compound & space group & functional & E$_{form}$ [eV per atom] \\
\hline
Rb2Zn2OSe2 & C2/m & DFT-PBEsol & -1.1 \\
BaSrCu & I4mm & DFT (LDA) & 0.0 \\
BaCd2Sb & P4mm & AM05 & -0.4 \\
triclinic NbTa$_5$As$_2$P$_4$ & P1, No. 1 & PET-MAD-S 1.6 (machine-learned potential) & -0.9 \\